Computed values

According to r2SCAN+U, the (100) Na₂BiNi₂V₃O₁₂ surface (I4₁/acd) (remark: may be polar) has a surface energy of 1.19 J/m2.

At the DFT-r2SCAN level, the (110) CuAlS₂ surface (P4̄2c) shows a surface energy of 0.63 J/m2.

At the DFT-r2SCAN level, the (71-3) surface of CuB3S4 (C2/m) shows a surface energy of 0.63 J/m2.

According to r2SCAN+rVV10, the (001) ordered Sn₀.₅Ge₀.₅Sb₀.₅P₀.₅ surface (P4mm) has a surface energy of 0.65 J/m2.

At the DFT-r2SCAN level, the (100) Ba₄Pb₂Ti₄SnNb₄O₂₄ surface (P4̄2m) shows a surface energy of 0.87 J/m2.

At the DFT-r2SCAN level, the (101) CdSc₂O₄ surface (Pnma) shows a surface energy of 1.28 J/m2.

According to DFT-r2SCAN, the (102) Al₂CS surface (I4̄2d) has a surface energy of 1.66 J/m2.

According to DFT-r2SCAN, the (112) surface of Hf3GeO8 (I-42m) has a surface energy of 1.52 J/m2.

According to DFT-r2SCAN, the (10-14) surface of TaVC2 (R-3m) has a surface energy of 1.52 J/m2.

At the DFT-PBEsol level, the (11-20) surface of Mo4N3H (P63/mmc) shows a surface energy of 2.16 J/m2.

According to r2SCAN+rVV10, the (120) Ag₃PS₄ surface (Pmn2₁) has a surface energy of 0.37 J/m2.

According to r2SCAN+rVV10, the (11-23) surface of InTe (P63/mmc) has a surface energy of 0.47 J/m2.

At the DFT-r2SCAN level, the (110) Ta₃Os surface (Pm3̄n) shows a surface energy of 3.28 J/m2.

At the DFT-r2SCAN level, the (112̄) MnBe₂B₂ surface (C2/m) shows a surface energy of 1.73 J/m2.

At the r2SCAN+rVV10 level, the (112̄0) Pb₄HfS₆ surface (R3̄c) shows a surface energy of 0.38 J/m2.

According to r2SCAN+U, the (011̄2) CsFeF₆ surface (R3̄) has a surface energy of 0.15 J/m2.